First-principles data

| compound | system | theory | shortest adsorbate–surface C–Pt distance [Å] | shortest adsorbate–surface O–Pt distance [Å] | largest C-O bond length change upon adsorption [Å] | maximum adsorption-induced C–C bond length change [Å] | largest O-H bond length change upon adsorption [Å] |
|---|---|---|---|---|---|---|---|
| acetylacetone (enol) adsorbed on bare Pt(111) | coverage 0.94 per nm², intact | r²SCAN+rVV10 | 2.13 | 2.09 | 0.118 | 0.073 | -0.017 |